Simulation summary

A (0001) slab of AgZnAl₂ intermetallic in No. 166 (top layer Al, then Ag) was studied in r²SCAN, where its work function equals 4.30 eV.